Computed values

PBEsol predicts that MgZnSnO4 [Imma] (+3% biaxial strain in the (001) plane, other dimensions held) (remark: doubtful) has a hole mass (harmonic mean over directions) of 1.596 m_e.